* TiB2 (P6/mmm), Ta migration by the interstitial mechanism: PBEsol on r2SCAN geometries (remark: not checked against measurements; may not be converged with the cell's size) transition-state solution energy of Ta, highest saddle, vs. elemental bulk Ta 15.07 eV
* cubic tungsten (Pm-3n), migration of the Fe interstitial: optB86b-vdW on r2SCAN geometries (remark: not checked against measurements) transition-state solution energy of Fe, highest saddle, vs. elemental bulk Fe 5.19 eV
* hexagonal titanium (P6_3/mmc), migration of the Be interstitial: optB86b-vdW on r2SCAN geometries (remark: not checked against measurements) transition-state solution energy of Be, highest saddle, vs. elemental bulk Be 2.11 eV